{"formula": "hcp Ta", "sg": "P63/mmc", "xc": "DFT (PBE)", "lowest optical-branch frequency at the BZ center (negative for an imaginary mode) [cm-1]": -68.23}
{"formula": "tetragonal Y2MnFePb2", "sg": "#115", "xc": "r2SCAN meta-GGA", "calculated VBM–CBM gap [eV]": 0.00}
{"formula": "trigonal VPt3Se8", "sg": "#164", "xc": "optB86b-vdW", "calculated VBM–CBM gap [eV]": 0.00}
{"formula": "orthorhombic Hf3SiO8", "sg": "#25", "case": "in the unit cell of Hf3TiO8", "xc": "DFT (PBEsol)", "average electron effective mass [m_0]": 0.49}